Computed values

1. CaAl₂ZrO₆ [R32]: DFT-PBE hole eff. mass (directional harmonic avg.) 1.006 m0
2. Sn₄S₃Se₅ [Cm]: r2SCAN+D3(BJ)-ATM (remark: doubtful) hole eff. mass (directional harmonic avg.) 0.864 m0